Calculated properties

Formula, Case, Functional, Remark, Electric quadrupole coupling constant C_Q of the O-17 nucleus [MHz], Quadrupolar asymmetry parameter η_Q
a-InGaZnO4 at a low density of 5.53 g/cm³, "O atom (bonded to 1 In, 1 Ga and 1 Zn; 3.84 Å from the defect) at an O vacancy holding two H (charge +2; as one H on metal and a hydroxyl; the missing O was bonded to 1 In, 1 Ga and 1 Zn; nearest metals Zn at 1.9 Å, In at 2.1 Å, Ga at 2.7 Å, Zn at 3.4 Å and Zn at 3.4 Å)", r²SCAN, "such values missed their lab check; a learned potential made the glass; the sign means little, as η is near 1", 4.58, 0.96